Calculated properties

compound & symmetry & system & theory & remark & result \\
\hline
monoclinic SnSi₉C₂ & Cm, monoclinic & neutral C vacancy (next to 4 Si), 36-site supercell & GFN1-xTB (tight binding) & - & density of states within about 0.4 eV of the Fermi level 0.203 states/eV per atom \\
rhombohedral Ti₇CN₆ & R-3m, rhombohedral & O-on-N substitution (site 2 of 3), O doping level: 16.7% & PBE & - & density of states within about 0.4 eV of the Fermi level 0.415 states/eV per atom \\
trigonal Sn₃SiGe₈ & P31m, trigonal & - & PBEsol & - & density of states within about 0.4 eV of the Fermi level 0.135 states/eV per atom; energy of mixing from SnGe3 and SnSi3 in the P3m1 structure 5.039 meV/atom \\
WTi3C4 & C2/m & - & PBEsol & - & density of states within about 0.4 eV of the Fermi level 0.277 states/eV per atom \\
monoclinic WO₂ (tungsten oxide) & P2₁/c, monoclinic & - & PBE & - & density of states within about 0.4 eV of the Fermi level 0.232 states/eV per atom \\
SrHfSe₆ (strontium hafnium selenide) & - & neutral Se vacancy (4-fold site) in a sheet, 32-site supercell & r2SCAN & doubtful & density of states within about 0.4 eV of the Fermi level 0.307 states/eV per atom \\
orthorhombic Nb₃CN₂ & Amm2, orthorhombic & - & PBE & - & density of states within about 0.4 eV of the Fermi level 0.264 states/eV per atom \\
trigonal GeSi₃C₃Sn & P3m1, trigonal & - & LDA & - & density of states within about 0.4 eV of the Fermi level 0.147 states/eV per atom \\
orthorhombic PtPdSi₂ (platinum palladium silicide) & Pmc2₁, orthorhombic & Zn-on-Pt substitution, Zn doping level: 25% & PBEsol+SOC & - & density of states within about 0.4 eV of the Fermi level 0.296 states/eV per atom \\
tetragonal AgO (silver oxide) & P4₂/mmc, tetragonal & N-on-O substitution, on 1 of 16 sublattice sites & optB88-vdW & - & density of states within about 0.4 eV of the Fermi level 0.474 states/eV per atom \\
orthorhombic RuWO₅ (ruthenium tungsten oxide) & Amm2, orthorhombic & F-on-O substitution (next to 2 Ru and 1 W), F doping level: 5% & LDA & - & density of states within about 0.4 eV of the Fermi level 0.228 states/eV per atom \\
hexagonal TaPbS₂ (tantalum lead sulfide) & P6₃/mmc, hexagonal & In-on-Pb substitution, on 1 of 8 sublattice sites & r2SCAN & doubtful & density of states within about 0.4 eV of the Fermi level 0.309 states/eV per atom \\
rhombohedral Ti₄NbAl₂C₃ (titanium niobium aluminum carbide) & R3m, rhombohedral & S-on-C substitution (site 1 of 3), on 1 of 12 sublattice sites & r2SCAN & - & density of states within about 0.4 eV of the Fermi level 0.364 states/eV per atom \\
orthorhombic PtSi & - & Ge-on-Si substitution, Ge doping level: 6.25% & PBEsol & - & density of states within about 0.4 eV of the Fermi level 0.240 states/eV per atom \\
orthorhombic Fe-Pd-Pt compound FePd₂Pt & Fmmm, orthorhombic & - & LDA & - & density of states within about 0.4 eV of the Fermi level 1.033 states/eV per atom; spin polarisation near the Fermi level -19.81 %; largest spin moment on one atom 3.095 μB \\
Pt2Ni2GeSi3 & Pm & - & optB88-vdW & - & density of states within about 0.4 eV of the Fermi level 0.255 states/eV per atom \\
ZrSnSTeSe₂ & - & 2D sheet & PBE & - & density of states within about 0.4 eV of the Fermi level 0.229 states/eV per atom \\
tetragonal Y-Tl-In compound Y₂Tl₅In & I4/mmm, tetragonal & neutral In vacancy, 32-site supercell & LDA & - & density of states within about 0.4 eV of the Fermi level 0.544 states/eV per atom \\
orthorhombic OsB₂ & - & - & rSCAN & - & density of states within about 0.4 eV of the Fermi level 0.200 states/eV per atom \\
tetragonal ThCu₂Si₂ (thorium copper silicide) & I4/mmm, tetragonal & neutral Cu vacancy, 25-site supercell & r2SCAN & - & density of states within about 0.4 eV of the Fermi level 0.273 states/eV per atom \\
tetragonal LaCuSb₂ (lanthanum copper antimonide) & P4/nmm, tetragonal & neutral Cu-on-Sb antisite (4-fold site), 32-site supercell & AM05 & - & density of states within about 0.4 eV of the Fermi level 0.321 states/eV per atom \\
rhombohedral HfNbCN & R3m, rhombohedral & neutral Nb vacancy, 28-site supercell & LDA & - & density of states within about 0.4 eV of the Fermi level 0.251 states/eV per atom \\
rhombohedral Nb-W-Co compound Nb₂WCo₉ & R3m, rhombohedral & - & PBEsol & - & density of states within about 0.4 eV of the Fermi level 0.973 states/eV per atom \\
trigonal Cd₂SnSe₃ (cadmium tin selenide) & P-3m1, trigonal & neutral Cd vacancy, 24-site supercell & LDA & - & density of states within about 0.4 eV of the Fermi level 0.215 states/eV per atom \\